First-principles data

monoclinic ordered Cd0.75Hg0.25F2 (No. 6)
functional: hybrid DFT (HSE06)
remark: doubtful: it includes the strain energy of another functional's geometry
mixing enthalpy with respect to Pnma HgF2 and Pnma CdF2: 1.181 meV atom⁻¹